crystal & symmetry & system & method & remark & result \\
\hline
SrTiOsO6 & C2 & - & r²SCAN & - & density of states effective mass for electrons 7.7 m_0; effective density of states for electrons at T = 300 K 5.4e+20 cm⁻³; ΔE to next CB (same spin) 0.36 eV; hole effective mass mh* 23 m_0; density-of-states mass md* for holes 17 m_0; valence-band effective DOS at 300 K 1.8e+21 cm⁻³ \\
CaAg2O4 & I41/a & holes & HSE06+SOC & - & thermopower S with 1e+18 carriers/cm³ at 300 K 777 μV/K; thermopower S with 1e+19 carriers/cm³ at 300 K 578 μV/K; thermopower S with 1e+20 carriers/cm³ at 300 K 380 μV/K; thermopower S with 1e+21 carriers/cm³ at 300 K 182 μV/K \\
Sr2Pt2Ge & C2/c, #15 & - & r²SCAN & - & main component Vzz of the EFG tensor at Pt 37.9 ×10²¹ V/m²; EFG asymmetry parameter η at the Pt site 0.55 \\
ScMnGa4 & Pmma & - & r²SCAN & - & Mn quadrupolar coupling magnitude 16.6 MHz; max. NQR freq. (Mn) 4.58 MHz \\
AgSbS & Pnma, #62 & - & r2SCAN+SOC & The undoped crystal's own electrons and holes change the coefficient by 10 μV/K or more up to 10¹⁸ per cm³ at 300 K, up to 10¹⁹ at 600 K and up to 10²⁰ at 900 K, and the second set's often at heavier doping and lower temperature too. Those values, of which some even have their sign reversed, hang on the gap, and on giving electrons and holes the same relaxation time. r2SCAN usually makes a gap too narrow & intrinsic Seebeck coefficient along the c axis at 900 K -12 μV/K \\
TiP2S6 & Fdd2, #43 & - & r²SCAN & - & rms atomic displacement of titanium per Cartesian direction at 0 K 0.050 Å; rms atomic displacement of phosphorus per Cartesian direction at 0 K 0.052 Å; rms atomic displacement of sulfur per Cartesian direction at 0 K 0.061 Å \\
Ho3Os4Si13 & Pm-3n, #223 & recoil-free γ-ray resonance absorption by osmium-189 & r²SCAN & - & Os Mössbauer quadrupole coupling constant e²qQ -0.99 mm/s; main component Vzz of the EFG tensor at Os -1.40 ×10²¹ V/m²; EFG asymmetry parameter η at the Os site 0.00 \\
Rh2VSi & I4/mmm & - & r2SCAN+SOC & - & anisotropy constant K -0.064 MJ/m³; magnetocrystalline energy -0.021 meV per magnetic atom \\
Ba12IrAu6 & R-3, #148 & recoil-free γ-ray resonance absorption by iridium-193 & r²SCAN & - & quadrupole splitting (QS) at the Ir site -1.09 mm/s; main component Vzz of the EFG tensor at Ir -7.10 ×10²¹ V/m²; EFG asymmetry parameter η at the Ir site 0.00 \\
VCo2Ni2 & C2/m & - & r2SCAN+SOC & - & orbital moment of V with magnetisation in the [0.37 0 1] direction -0.019 Bohr magnetons; orbital moment of Co with magnetisation in the [0.37 0 1] direction 0.077 Bohr magnetons; orbital moment of Ni with magnetisation in the [0.37 0 1] direction 0.034 Bohr magnetons; V orbital moment for magnetization along [301] -0.007 Bohr magnetons; Co orbital moment for magnetization along [301] 0.068 Bohr magnetons; Ni orbital moment for magnetization along [301] 0.028 Bohr magnetons \\
MgTiNiRh & F-43m, #216 & - & r²SCAN & - & shear modulus G 25.6 GPa; Young's modulus E 72.7 GPa; ν 0.42; universal elastic anisotropy index 39; B/G ratio 5.99 \\
Hf3ZrO8 & P1 & Nb on Zr's site, in the growth that favours it most & r2SCAN with HSE06 band edges & - & midgap formation energy -0.51 eV \\
Cu2MgTiS4 & I-42m, #121 & Al_Mg & r2SCAN with HSE06 band edges & further charges may be stable & number of unpaired electrons per defect of charge -1 2 \\
In4Sb2S9 & P-3c1, #165 & - & r2SCAN+SOC & The undoped crystal's own electrons and holes change the coefficient by 10 μV/K or more up to 10¹⁸ per cm³ at 900 K, and the second set's often at heavier doping and lower temperature too. Those values hang on the gap, and on giving electrons and holes the same relaxation time. r2SCAN usually makes a gap too narrow. HSE06 gives these bands a gap of 1.43 eV & relaxation-time-normalized electrical conductivity of the undoped crystal at 600 K 0.00041 ×10¹⁸ per Ω m s; relaxation-time-normalized electrical conductivity of the undoped crystal at 900 K 0.023 ×10¹⁸ per Ω m s \\
Mg4IrPt3 & P4/mmm, #123 & - & r²SCAN & - & main component Vzz of the EFG tensor at Ir 4.99 ×10²¹ V/m²; EFG asymmetry parameter η at the Ir site 0.00; Ir quadrupolar coupling magnitude 98.5 MHz; max. NQR freq. (Ir) 49.3 MHz \\
hexagonal antiperovskite Ba3SbN & P63/mmc & N on Sb's site, in the growth that favours it most & r2SCAN+rVV10 with HSE06 band edges & - & midgap formation energy 2.07 eV \\
LiInSe2 & Pna2_1, #33 & In_i & r2SCAN+rVV10 with HSE06 band edges & - & (3+/+) level relative to the valence band maximum 1.43 eV; (3+/+) level's depth below the conduction band minimum 1.23 eV \\
SiO2/Si(110) gate stack, graded model & - & - & r2SCAN with HSE06 band edges & the glass was annealed by switching bonds; this method missed its lab check & hole injection barrier 3.62 eV; internal photoemission barrier 3.56 eV \\
BaAu2Te2S6 & P-1, #2 & recoil-free γ-ray resonance absorption by gold-197 & r2SCAN+rVV10 & - & quadrupole splitting (QS) at the Au site -5.44 mm/s; main component Vzz of the EFG tensor at Au -51.0 ×10²¹ V/m²; EFG asymmetry parameter η at the Au site 0.16 \\
Na2CuIrF7 & Imma & - & r²SCAN & - & Ir quadrupolar coupling magnitude 138 MHz; max. NQR freq. (Ir) 71.7 MHz \\
L21 Fe2NbGa & - & - & r²SCAN & - & TCW -863 K \\
Li2CdIrF8 & Cmmm & - & r²SCAN & - & abs(m_spin) on Ir (SOC) 0.18 Bohr magnetons; total spin magnetization with SOC 0.37 μB per formula unit \\
La2GaN3 & C2/c, #15 & N_Ga & HSE06 & - & (3+/2+) level relative to the valence band maximum 0.25 eV; (3+/2+) level's depth below the conduction band minimum 2.38 eV; (0/2-) level relative to the valence band maximum 1.40 eV; (0/2-) level's depth below the conduction band minimum 1.23 eV \\
YP3O9 & C2221 & - & r²SCAN & - & rms atomic displacement of yttrium per Cartesian direction at 0 K 0.036 Å; rms atomic displacement of phosphorus per Cartesian direction at 0 K 0.041 Å; rms atomic displacement of oxygen per Cartesian direction at 0 K 0.062 Å \\
amorphous Si95La5 oxynitride with 79% N & - & - & r2SCAN+U with HSE06's shift & a learned potential made the glass & calculated Tauc gap 4.731 eV; n (λ = 633 nm) 1.978 \\
Zr2NiPt9 & P4/mmm, #123 & - & r²SCAN & - & Ni quadrupolar coupling magnitude 4.02 MHz \\
La8Ir3Au3N & R-3m, #166 & - & r²SCAN & - & main component Vzz of the EFG tensor at Ir 5.08 ×10²¹ V/m²; EFG asymmetry parameter η at the Ir site 0.35; Ir quadrupolar coupling magnitude 100 MHz; max. NQR freq. (Ir) 51.1 MHz; main component Vzz of the EFG tensor at Au -7.27 ×10²¹ V/m²; EFG asymmetry parameter η at the Au site 0.91 \\
GaAs & - & Ca_Ga, optimal growth conditions for forming the defect & r2SCAN with HSE06 band edges & - & formation energy (charge -1, Fermi level at VBM) 2.74 eV \\
Mg2Au2Al & P4/mbm, #127 & recoil-free γ-ray resonance absorption by gold-197 & r²SCAN & - & quadrupole splitting (QS) at the Au site 0.80 mm/s; main component Vzz of the EFG tensor at Au 7.57 ×10²¹ V/m²; EFG asymmetry parameter η at the Au site 0.03 \\
Ag4SiO4 & P4_2/n, #86 & at a temperature of 300 K & r²SCAN & - & median relaxation time of heat-carrying phonons 2.7 ps \\
Ti2MoFe & P4/mmm, #123 & - & r²SCAN & - & width of the magnon spectrum 503 meV; lowest magnon velocity 13 km s⁻¹ \\
CsInP2O7 & P21/c & at 300 K & r²SCAN & - & 100 × τ_4ph⁻¹/τ_total⁻¹ for heat-carrying modes 13; percentage contribution of tunneling to thermal conductivity 39 \\